DFT results

tetragonal Al5Co [P4/mmm] / LDA / DOS near E_F (about ±0.2 eV) 0.414 states/eV per atom
orthorhombic NaO2PPtS2 [Ima2] / r2SCAN+D3(BJ)-ATM (remark: doubtful: the cell and its end members may not have kept one structure) / E_mix (ref. NaPtPS4 and NaPtPO4, both I4/mcm) 40.10 meV atom⁻¹
orthorhombic HfO6Pb2Sn [Imm2], same cell size and shape as Pb2HfTiO6 / r²SCAN (remark: without LO-TO splitting) / highest Γ-point phonon frequency 889 cm^-1
tetragonal CdHgSb4Sn2 [I-4] / PET-OMat-S (machine-learned potential) / cell volume per atom 36.4 Å^3/atom
Be2AsN3 [Cmc21] / GW (G0W0@r2SCAN) / calculated bandgap energy 5.51 eV
trigonal S3SeSnV [P3m1] / HSE06+D3(BJ) / DOS near E_F (about ±0.2 eV) 0.207 states/eV per atom / spin polarization near the Fermi level 35.12 % / maximum local spin moment 1.384 μB
monoclinic Fe2Nb9Ru [C2/m], biaxially strained by -1% in the (001) plane / SevenNet-0 (machine-learned potential) / strain energy 1.014 meV atom⁻¹ / mean in-plane stress (negative in compression) -0.985 GPa
Hf2HgI2Br2 [C2/m] / r²SCAN / average of the 8 shortest interatomic distances from the Hf site 2.922 Å
rhombohedral Ba2LiNi [R3m] / PBEsol (remark: without LO-TO splitting) / highest Γ-point phonon frequency 340 cm^-1
trigonal Cd3Hg2MgTe6 [P3m1], +3.6% [1-100] uniaxial strain / r²SCAN / cell volume per atom 35.5 Å^3/atom
tetragonal FeGa5Hf [P4/mmm], -2.4% [100] uniaxial strain / MS-B86bl / cell volume per atom 15.6 Å^3/atom
NbVBr6 [I4/mmm] / HSE06 (remark: doubtful) / calculated bandgap energy 1.12 eV